DFT results

Task: estimate the LAK on r2SCAN geometries result for a Zn atom (neighbours O at 1.89, 1.90, 2.02 and 2.10 Å; nearest metal Ga at 2.73 Å; 2.56 Å from the defect) at interstitial H (charge +1; as a hydroxyl; nearest metals Ga at 2.4 Å, Zn at 2.4 Å, Zn at 2.6 Å, Zn at 2.9 Å and Zn at 3.2 Å) in melt-quenched amorphous InGaZnO4 (quench rate 270 K/ps) (remark: such values missed their lab check; a learned potential made the glass).
Answer: QCC C_Q for Zn-67 -25.6 MHz and quadrupole asymmetry parameter η 0.78